(10-10) Ga2Pd4ScMg surface in R-3m, rhombohedral, 3.8 Å thick film | r²SCAN | surface energy per unit area 1.3 J/m2